DFT-PBEsol run on PtNi3GeSi3 (Pm), (010)-plane biaxial strain: +1.2% finished: lattice parameter a = 5.297 Å, b lattice parameter = 3.394 Å, c lattice constant = 5.809 Å, density = 8.396 g/cm3, average nearest-neighbor distance ⟨dNN⟩ = 2.327 Å, shortest Ge–X distance (X in the first shell) = 2.368 Å
DFT-PBEsol run on RuCuAg (I4mm), (110)-plane biaxial strain: +1.5% finished: lattice parameter a = 2.615 Å, c lattice constant = 12.23 Å, density = 10.82 g/cm3, average nearest-neighbor distance ⟨dNN⟩ = 2.607 Å, shortest Ag–X distance (X in the first shell) = 2.615 Å, longest Ag–X distance (X = first-shell neighbor) = 2.901 Å
DFT-PBEsol run on Y3Ge6N11 (P4bm) finished: lattice parameter a = 10.23 Å, c lattice constant = 5.097 Å, density = 5.331 g/cm3, average nearest-neighbor distance ⟨dNN⟩ = 1.902 Å, shortest N–X distance (X in the first shell) = 1.779 Å, longest N–X distance (X = first-shell neighbor) = 1.866 Å
PBE+D3(BJ) run on VSnSe4 (P-3m1), ISPIN = 1 finished: lattice parameter a = 3.603 Å, c lattice constant = 11.80 Å, density = 6.076 g/cm3, average nearest-neighbor distance ⟨dNN⟩ = 2.606 Å
DFT-r2SCAN run on In5AlN6 (P31m) finished: lattice parameter a = 6.013 Å, c lattice constant = 5.601 Å, density = 6.488 g/cm3, average nearest-neighbor distance ⟨dNN⟩ = 2.044 Å
DFT-PBEsol run on Li2TaNbO6 (R-3), +2.4% biaxial strain in the (0001) plane finished: lattice parameter a = 5.290 Å, c lattice constant = 13.50 Å, density = 5.844 g/cm3, average nearest-neighbor distance ⟨dNN⟩ = 2.003 Å, shortest Li–X distance (X in the first shell) = 2.065 Å, longest Li–X distance (X = first-shell neighbor) = 2.065 Å
PBE+U run on LiMnSiO4 (P2_12_12_1) finished: lattice parameter a = 4.807 Å, b lattice parameter = 6.018 Å, c lattice constant = 10.04 Å
PBE+D3(BJ) run on diphosphorus triselenide (P2_1/c) finished: lattice parameter a = 5.505 Å, b lattice parameter = 13.30 Å, c lattice constant = 8.253 Å, density = 4.040 g/cm3, average nearest-neighbor distance ⟨dNN⟩ = 2.300 Å, β angle of the conventional unit cell = 125.6 °
DFT-PBEsol run on Au4NF (P-43m), under 5 GPa (remark: doubtful) finished: lattice parameter a = 4.733 Å, average nearest-neighbor distance ⟨dNN⟩ = 1.992 Å, shortest Au–X distance (X in the first shell) = 1.963 Å
DFT-PBEsol run on Sr2Y2CP2 (P-6m2), +3% strain applied along the [1-100] axis finished: lattice parameter a = 4.209 Å, c lattice constant = 12.35 Å, density = 3.833 g/cm3, average nearest-neighbor distance ⟨dNN⟩ = 2.720 Å, shortest Y–X distance (X in the first shell) = 2.394 Å, longest Y–X distance (X = first-shell neighbor) = 2.942 Å
DFT-r2SCAN run on Ge2SeTe (Cm), +2% biaxial strain in the (010) plane finished: lattice parameter a = 7.809 Å, b lattice parameter = 4.027 Å, c lattice constant = 7.129 Å, density = 5.485 g/cm3, average nearest-neighbor distance ⟨dNN⟩ = 2.676 Å, shortest Se–X distance (X in the first shell) = 2.634 Å
DFT-PBEsol run on PbAl2ZrO6 (P4/mmm), under 8 GPa finished: lattice parameter a = 3.652 Å, c lattice constant = 7.371 Å, density = 7.574 g/cm3, average nearest-neighbor distance ⟨dNN⟩ = 1.968 Å, shortest Pb–X distance (X in the first shell) = 2.582 Å, longest Pb–X distance (X = first-shell neighbor) = 2.784 Å